Computed values

At the rev-vdW-DF2 level, the reaction of adsorbed AlH3 with adsorbed RhCl3 to form adsorbed AlH3Cl and RhCl2 on Rh(111) (remark: the barrier may be far too high, as the path may not begin at the reactant's lowest pose) shows a Rh-Cl distance in the transition state (breaking bond) of 2.85 Å, a Al-Cl distance in the transition state (forming bond) of 3.09 Å, a magnitude of the transition state's imaginary frequency (rigid slab) of 89 cm-1, a net Bader charge on the adsorbate in the transition state of -0.10 e and a zero-point correction to the forward barrier of -0.01 eV.
At the rev-vdW-DF2 level, the formation of Rh(CO)2* and AlCl* from RhCl(CO)2* and Al* on the Al/Rh-terminated RhAl (110) facet (remark: close to its periodic image, so may depend on the cell's size) shows a Rh-Cl distance in the transition state (breaking bond) of 2.52 Å, a Cl-Al distance in the transition state (forming bond) of 3.19 Å, a magnitude of the transition state's imaginary frequency (rigid slab) of 35 cm-1, a net Bader charge on the adsorbate in the transition state of -0.32 e and a zero-point correction to the forward barrier of -0.02 eV.